Simulation summary

DFT (r2SCAN) predicts that CeO2 in Fm-3m (CaF2 prototype, tensile axis ∥ [100], all other σ_ij = 0) (remark: run without spin, though a magnetic state lies lower at the highest stress; past the first instability in r2SCAN) has a separation of the neighboring oxygen atoms pulled apart most under tensile loading to 22.5% strain of 3.332 Å, a separation of the neighboring oxygen atoms pulled apart most under tensile loading to 25% strain of 3.400 Å, a separation of the neighboring oxygen atoms pulled apart most under tensile loading to 27.5% strain of 3.468 Å, a separation of the neighboring oxygen atoms pulled apart most under tensile loading to 30% strain of 3.536 Å, a separation of the neighboring oxygen atoms pulled apart most under tensile loading to 32.5% strain of 3.604 Å and a separation of the neighboring oxygen atoms pulled apart most under tensile loading to 35% strain of 3.672 Å.